Calculated properties

Formula	Symmetry	Case	Functional	Remark	Net spin moment of the cell [μB]	Largest spin moment on one atom [μB]
ZnAl2Se2Te2	C2	Si dopant on an Al site (site 1 of 2), dopant: Si, 10%	PW91	doubtful: the moment doesn't fit the electron count, so bands are partly filled on this k-mesh	0.711	0.115
magnesium manganese oxide (MgMn4O8)	R-3m	neutral Mg-on-Mn antisite defect (site 2 of 2), 26-site supercell	DFT-PBEsol	-	19	2.390
TiSiC2	P3m1	neutral C vacancy (next to 3 Si and 1 Ti), biaxial ε∥ = -1.5%, (0001) plane in the ordered lattice's basis, cell size 32 atoms	PBE0	doubtful	0.500	0.089
hafnium titanium zirconium oxide (HfTiZr2O8)	I-42m	vanadium dopant on a Hf site, 1/5 substitution	LDA+U	-	1	1.117
In2Ga4SeS5	-	Ge dopant on a Ga site (site 1 of 4) in a sheet, 1/12 substitution	DFT-PBE	doubtful	0.500	0.070
magnesium zinc tin oxide (MgZnSn2O6)	R3	Bi dopant on a Sn site (site 2 of 2), 1/8 substitution	PBE+D3(BJ)	-	0.926	0.138
silver iron molybdenum oxide (AgFeMo2O8)	P2	neutral Cu interstitial defect, 24-site supercell	DFT-r2SCAN	not the ground state	9	3.665
tantalum niobium oxide (TaNbO5)	Pm	neutral Nb vacancy, 28-site supercell	DFT (LDA)	doubtful: the moment doesn't fit the electron count, so bands are partly filled on this k-mesh	0.554	0.241